Simulation summary

Within r²SCAN, Nb₅Ta₅Ti₂ (C2/m) is found to have a number of 3d electrons per titanium atom in filled states of 2.8, a centre of gravity of the occupied Ti 3d states with respect to the Fermi energy of -1.19 eV, a number of 5d electrons per tantalum atom in filled states of 4.0, a centre of gravity of the occupied Ta 5d states with respect to the Fermi energy of -1.69 eV, a number of 4d electrons per niobium atom in filled states of 4.4 and a centre of gravity of the occupied Nb 4d states with respect to the Fermi energy of -1.67 eV.
Within r²SCAN, Na₃ThP₃O₁₁ (P1̄) is found to have a number of 2p electrons per oxygen atom in filled states of 5.0 and an O 2p-band center vs. VBM (occupied states) of -2.44 eV.
Within r²SCAN, Hf2Co17 (R-3m) is found to have a number of 5d electrons per hafnium atom in filled states of 3.1, a centre of gravity of the occupied Hf 5d states with respect to the Fermi energy of -2.97 eV, a number of 3d electrons per cobalt atom in filled states of 7.8 and a centre of gravity of the occupied Co 3d states with respect to the Fermi energy of -2.95 eV.
Within r²SCAN, cadmium germanium nitride (I4̄2d) is found to have a number of 2p electrons per nitrogen atom in filled states of 4.5 and a N 2p-band center vs. VBM (occupied states) of -2.68 eV.
Within r²SCAN, La₄PNS₂ (P2/m) is found to have a number of 2p electrons per nitrogen atom in filled states of 4.0, a centre of gravity of the occupied N 2p states with respect to the Fermi energy of -2.56 eV, a number of 3p electrons per sulfur atom in filled states of 4.6 and a centre of gravity of the occupied S 3p states with respect to the Fermi energy of -4.22 eV.
Within r2SCAN+rVV10, Ba₄GeAt₄ (C2/m) is found to have a number of 6p electrons per astatine atom in filled states of 5.7 and an At 6p-band center vs. VBM (occupied states) of -3.75 eV.
GaPdCa (Pnma) was studied in r²SCAN, where its number of 4d electrons per palladium atom in filled states equals 9.4, its centre of gravity of the occupied Pd 4d states with respect to the Fermi energy equals -3.25 eV, its number of 4s electrons per gallium atom in filled states equals 1.4, its centre of gravity of the occupied Ga 4s states with respect to the Fermi energy equals -6.27 eV, its number of 4p electrons per gallium atom in filled states equals 2.5 and its centre of gravity of the occupied Ga 4p states with respect to the Fermi energy equals -2.34 eV.
Ga2Mo3O12 (Pbcn) was studied in r²SCAN, where its number of 4s electrons per gallium atom in filled states equals 0.4, its Ga 4s-band center vs. VBM (occupied states) equals -6.21 eV, its number of 4p electrons per gallium atom in filled states equals 0.7, its Ga 4p-band center vs. VBM (occupied states) equals -4.20 eV, its number of 4d electrons per molybdenum atom in filled states equals 3.4 and its Mo 4d-band center vs. VBM (occupied states) equals -3.58 eV.
FeLaP (P4/nmm) was studied in r2SCAN+rVV10, where its number of 3p electrons per phosphorus atom in filled states equals 3.6 and its centre of gravity of the occupied P 3p states with respect to the Fermi energy equals -4.28 eV.
Within r2SCAN+U, VTaCa₂O₆ (P2₁/c) is found to have a number of 5d electrons per tantalum atom in filled states of 2.4, a Ta 5d-band center vs. VBM (occupied states) of -5.46 eV, a number of 3d electrons per vanadium atom in filled states of 3.1, a V 3d-band center vs. VBM (occupied states) of -2.37 eV, a number of 2p electrons per oxygen atom in filled states of 5.1 and an O 2p-band center vs. VBM (occupied states) of -3.99 eV.
Within r²SCAN, AgLa₅Si₂ (I4/mcm) is found to have a number of 3p electrons per silicon atom in filled states of 2.8 and a centre of gravity of the occupied Si 3p states with respect to the Fermi energy of -2.12 eV.
Zn₃IrZr₆ (P2₁/m) was studied in r²SCAN, where its number of 4d electrons per zirconium atom in filled states equals 3.3, its centre of gravity of the occupied Zr 4d states with respect to the Fermi energy equals -1.76 eV, its number of 5d electrons per iridium atom in filled states equals 7.9, its centre of gravity of the occupied Ir 5d states with respect to the Fermi energy equals -3.50 eV, its number of 3d electrons per zinc atom in filled states equals 9.9 and its centre of gravity of the occupied Zn 3d states with respect to the Fermi energy equals -7.20 eV.
C₁₄H₁₀F₄N₂O₄ (P1̄) was studied in r2SCAN+rVV10, where its number of 2p electrons per nitrogen atom in filled states equals 3.4, its N 2p-band center vs. VBM (occupied states) equals -4.11 eV, its number of 2p electrons per fluorine atom in filled states equals 5.2 and its F 2p-band center vs. VBM (occupied states) equals -5.82 eV.
AcIF₂ (P3̄m1) was studied in r2SCAN+rVV10, where its number of 2p electrons per fluorine atom in filled states equals 5.4 and its F 2p-band center vs. VBM (occupied states) equals -4.89 eV.
Within r²SCAN, SnTaNi₂ (P6₃/mmc) is found to have a number of 3d electrons per nickel atom in filled states of 8.9, a centre of gravity of the occupied Ni 3d states with respect to the Fermi energy of -2.39 eV, a number of 5d electrons per tantalum atom in filled states of 4.1, a centre of gravity of the occupied Ta 5d states with respect to the Fermi energy of -2.84 eV, a number of 5s electrons per tin atom in filled states of 1.3 and a centre of gravity of the occupied Sn 5s states with respect to the Fermi energy of -8.91 eV.
SnScLa (P4/nmm) was studied in r²SCAN, where its number of 5s electrons per tin atom in filled states equals 1.4, its centre of gravity of the occupied Sn 5s states with respect to the Fermi energy equals -7.47 eV, its number of 5p electrons per tin atom in filled states equals 3.3 and its centre of gravity of the occupied Sn 5p states with respect to the Fermi energy equals -2.08 eV.
IrTi (Amm2) was studied in r²SCAN, where its number of 3d electrons per titanium atom in filled states equals 2.8, its centre of gravity of the occupied Ti 3d states with respect to the Fermi energy equals -2.78 eV, its number of 5d electrons per iridium atom in filled states equals 8.0 and its centre of gravity of the occupied Ir 5d states with respect to the Fermi energy equals -3.57 eV.
Tl3YU2Se6 (C2/m) was studied in r2SCAN+rVV10, where its number of 6s electrons per thallium atom in filled states equals 1.9, its Tl 6s-band center vs. VBM (occupied states) equals -5.63 eV, its number of 6p electrons per thallium atom in filled states equals 0.9, its number of 4d electrons per yttrium atom in filled states equals 1.8, its number of 6d electrons per uranium atom in filled states equals 2.0 and its number of 5f electrons per uranium atom in filled states equals 3.1.
Within r²SCAN, SnGa₃Pd₄Y₂ (P4̄m2) is found to have a number of 4d electrons per yttrium atom in filled states of 1.8, a centre of gravity of the occupied Y 4d states with respect to the Fermi energy of -2.42 eV, a number of 4d electrons per palladium atom in filled states of 9.3, a centre of gravity of the occupied Pd 4d states with respect to the Fermi energy of -3.60 eV, a number of 4s electrons per gallium atom in filled states of 1.2 and a centre of gravity of the occupied Ga 4s states with respect to the Fermi energy of -6.80 eV.
Ga₂CuRh₄Ni (P4/mmm) was studied in r²SCAN, where its number of 3d electrons per nickel atom in filled states equals 8.6, its centre of gravity of the occupied Ni 3d states with respect to the Fermi energy equals -2.43 eV, its number of 4d electrons per rhodium atom in filled states equals 8.4, its centre of gravity of the occupied Rh 4d states with respect to the Fermi energy equals -2.54 eV, its number of 3d electrons per copper atom in filled states equals 9.7 and its centre of gravity of the occupied Cu 3d states with respect to the Fermi energy equals -2.41 eV.
Within r²SCAN, KYTe₂O₆ (Pnma) is found to have a number of 3p electrons per potassium atom in filled states of 6.0, a K 3p-band center vs. VBM (occupied states) of -11.73 eV, a number of 4d electrons per yttrium atom in filled states of 1.2, an Y 4d-band center vs. VBM (occupied states) of -3.03 eV, a number of 5s electrons per tellurium atom in filled states of 1.3 and a Te 5s-band center vs. VBM (occupied states) of -8.06 eV.
Ca3Mg2Al9 (Immm) was studied in r²SCAN, where its number of 3p electrons per aluminum atom in filled states equals 2.6 and its centre of gravity of the occupied Al 3p states with respect to the Fermi energy equals -2.89 eV.
InCuPd₄ (C2/m) was studied in r²SCAN, where its number of 4d electrons per palladium atom in filled states equals 9.4, its centre of gravity of the occupied Pd 4d states with respect to the Fermi energy equals -2.59 eV, its number of 3d electrons per copper atom in filled states equals 9.8, its centre of gravity of the occupied Cu 3d states with respect to the Fermi energy equals -2.29 eV, its number of 5s electrons per indium atom in filled states equals 1.1 and its centre of gravity of the occupied In 5s states with respect to the Fermi energy equals -6.52 eV.
Cd₂TmSbO₆ (R3) was studied in r²SCAN, where its number of 5p electrons per antimony atom in filled states equals 1.1, its Sb 5p-band center vs. VBM (occupied states) equals -4.17 eV, its number of 2p electrons per oxygen atom in filled states equals 5.1 and its O 2p-band center vs. VBM (occupied states) equals -1.99 eV.
Within r²SCAN, Mg2Rh3Te (P-3m1) is found to have a number of 4d electrons per rhodium atom in filled states of 8.7, a centre of gravity of the occupied Rh 4d states with respect to the Fermi energy of -2.74 eV, a number of 5s electrons per tellurium atom in filled states of 1.7, a centre of gravity of the occupied Te 5s states with respect to the Fermi energy of -13.57 eV, a number of 5p electrons per tellurium atom in filled states of 4.0 and a centre of gravity of the occupied Te 5p states with respect to the Fermi energy of -6.05 eV.
Within r2SCAN+rVV10, VCrTe₄ (C2/m) is found to have a number of 3d electrons per chromium atom in filled states of 5.0, a centre of gravity of the occupied Cr 3d states with respect to the Fermi energy of -1.85 eV, a number of 3d electrons per vanadium atom in filled states of 3.8, a centre of gravity of the occupied V 3d states with respect to the Fermi energy of -1.56 eV, a number of 5s electrons per tellurium atom in filled states of 1.8 and a centre of gravity of the occupied Te 5s states with respect to the Fermi energy of -10.95 eV.
PaZn₂I₈ (C2/m) was studied in r2SCAN+rVV10, where its number of 3d electrons per zinc atom in filled states equals 10, its Zn 3d-band center vs. VBM (occupied states) equals -7.68 eV, its number of 6d electrons per protactinium atom in filled states equals 2.4, its number of 5f electrons per protactinium atom in filled states equals 1.9, its Pa 5f-band center vs. VBM (occupied states) equals -0.88 eV and its number of 5p electrons per iodine atom in filled states equals 5.3.
Within r²SCAN, CuTiSi (P6̄2m) is found to have a number of 3d electrons per titanium atom in filled states of 3.0, a centre of gravity of the occupied Ti 3d states with respect to the Fermi energy of -1.96 eV, a number of 3d electrons per copper atom in filled states of 9.7, a centre of gravity of the occupied Cu 3d states with respect to the Fermi energy of -4.11 eV, a number of 3p electrons per silicon atom in filled states of 3.4 and a centre of gravity of the occupied Si 3p states with respect to the Fermi energy of -3.70 eV.
Within r2SCAN+rVV10, C₁₁H₇ClO₃ (P1̄) is found to have a number of 3p electrons per chlorine atom in filled states of 5.1 and a Cl 3p-band center vs. VBM (occupied states) of -2.88 eV.
Within r²SCAN, Co₂YGe₄ (Pnma) is found to have a number of 4p electrons per germanium atom in filled states of 2.7 and a centre of gravity of the occupied Ge 4p states with respect to the Fermi energy of -3.89 eV.
CuRh₂Mg₈ (C2/m) was studied in r²SCAN, where its number of 4d electrons per rhodium atom in filled states equals 9.0, its centre of gravity of the occupied Rh 4d states with respect to the Fermi energy equals -2.10 eV, its number of 3d electrons per copper atom in filled states equals 9.9 and its centre of gravity of the occupied Cu 3d states with respect to the Fermi energy equals -2.94 eV.
Within r²SCAN, PdSc₂Si (Amm2) is found to have a number of 3d electrons per scandium atom in filled states of 1.8, a centre of gravity of the occupied Sc 3d states with respect to the Fermi energy of -2.02 eV, a number of 4d electrons per palladium atom in filled states of 9.2, a centre of gravity of the occupied Pd 4d states with respect to the Fermi energy of -3.80 eV, a number of 3p electrons per silicon atom in filled states of 3.4 and a centre of gravity of the occupied Si 3p states with respect to the Fermi energy of -2.65 eV.